amorphous SiO2 with 4.1 OH per nm², band of the skeletal bend at C bonded to three C and Ru (mixed with the antisymmetric Ru-C stretch of CH bonded to two C and Ru; one mode per cell) at the reacting site before the step O-H* + O-Ru(EtCp)* → (O)2Ru* + EtCpH (earlier: Ru(EtCp)(dmpd) binds at O-H and loses dmpd as Hdmpd; dmpd = 2,4-dimethylpentadienyl), 1.5 nm² cell by r2SCAN+rVV10 (remark: such values missed their lab check in r2SCAN+rVV10; one small patch, and a learned potential made the glass) => harmonic vibrational wavenumber ν̃ 602 cm⁻¹, harmonic frequency with H replaced by D 537 cm⁻¹